## Hf5Al2C3 in R-3m, dilute Si solute
r2SCAN results
enthalpy of solution of Si substituting for C: 1.28 eV
E<sub>sol</sub>(Si_C) at the solubility limit: 2.92 eV
relaxation volume of Si on the C site: 12.6 Å3